Computed values

[GGA-PBEsol] NaLi3C2O6 (P-3m1) (remark: doubtful: the cell and its end members may not have kept one structure): enthalpy of mixing ΔH_mix from the P63/mmc end members Na2CO3 and Li2CO3 = 35.80 meV/atom